r2SCAN+U run on lanthanum orthoferrite (FeLaO3) finished: density = 6.60 g/cm³, energy above competing phases = -80 meV/atom; vs experiment: density = 6.631 g/cm³ (perovskite, from unit-cell volume)
r2SCAN+rVV10 run on GeTeSe (I2_12_12_1) finished: calculated band gap = 0.8 eV
r²SCAN run on β-FeSi2 finished: electronic permittivity by r2SCAN = 21.00; vs experiment: electronic permittivity = 27.6 (298 K)
r²SCAN run on Al4AgY3Ba4O15 (P6_3mc) finished: lattice thermal conductivity along a at 300 K by the Boltzmann equation in r2SCAN = 1.09 W/(m K), lattice thermal conductivity along b at 300 K by the Boltzmann equation in r2SCAN = 1.09 W/(m K), lattice thermal conductivity along c at 300 K by the Boltzmann equation in r2SCAN = 1.35 W/(m K), free path beyond which half of the heat is carried at 300 K by the Boltzmann equation in r2SCAN = 4.8 nm, mean lattice thermal conductivity with one isotope of each element at 300 K by the Boltzmann equation in r2SCAN = 1.17 W/(m K), share of the heat-carrying phonons' scattering that is by four-phonon collisions at 300 K by the Boltzmann equation in r2SCAN = 12.8 %
r2SCAN+U run on Cu2K4O3 (C2/c) finished: energy of formation = -1.1 eV/atom
SCAN run on V2Nb3Al10Li5N20 (P2_1) finished: calculated band gap = 2.1 eV
r²SCAN run on OsFePb2O6 (1 0 1) (I4mm) finished: surface energy = 0.8 J/m2
r²SCAN run on Sr2Cs2SbAsO6 (P3) finished: lattice thermal conductivity in its best direction at 300 K by the Boltzmann equation in r2SCAN = 1.69 W/(m K)
perturbation theory (r2SCAN) run on HgSe2 (P3_121), temperature: 600, bands: hse06, carriers: electrons, doping: 19 finished: electronic permittivity, as AMSET was given it = 11.2
r²SCAN run on V4P3S (Pmm2) finished: density = 4.82 g/cm³, cohesive energy = 4.95 eV/atom, states at Fermi level = 0.288 per eV per atom
r2SCAN+U run on CuTaO3 (C2/m) finished: bulk modulus = 63 GPa
r²SCAN run on Sc5GeS4 (I4/m) finished: bulk modulus = 98 GPa